When V_O + H near the interface of a-HfO₂ on a-In₂O₃ (within non-crystalline HfO₂, 0.0 Å from interface no. 1) is calculated with r²SCAN (remark: one site in one model; one charge is only metastable; the glass itself may hold the carrier; the passivant doesn't stay bonded at the defect; includes a wider rearrangement of the stack; its depth differs with its charge; the same calculation in HSE06 missed its lab check), the +3/+1 trap level above the valence band edge of amorphous In₂O₃ is 2.06 eV.